Calculated properties

formula	system	theory	remark	isotropic component of the boron-11 hyperfine interaction [MHz]	b(¹¹B) (A∥ = a + 2b) [MHz]	CQ(¹¹B) [MHz]	atomic spin population (Voronoi partitioning) [electrons]
c-boron nitride	pair made of interstitial H and C at the B position, charge -1, spin 1/2, about Cs symmetry, nucleus: B with 4 N at 1.49 to 1.59 Å, 2.38 Å from the atom with the most spin	PBEsol on HSE06 geometries	this charge is never the stable one	3.35	1.61	-0.82	0.006